Calculated properties

formula  symmetry  theory  result
RbLiI2Br6  P1, triclinic  r2SCAN+rVV10  nearest-neighbour Li–Br distance 2.57 angstrom; nearest-neighbour I–Br distance 2.68 angstrom; nearest-neighbour Rb–Br distance 3.36 angstrom
NiTi2S4  Cm, monoclinic  DFT-r2SCAN  nearest-neighbour Ni–S distance 2.15 angstrom; nearest-neighbour Ti–S distance 2.37 angstrom